crystal & space group & experiment & method & result \\
\hline
cubic AlAs & - & band gap 2.16 eV (cubic, indirect) & HSE06@PBE & calculated E$_g$ 2.10 eV \\
NiAs-type SnCu & P6$_3$/mmc, No. 194 & - & r2SCAN & min. optical phonon freq. at Γ (imag. as negative) 109.1 1/cm \\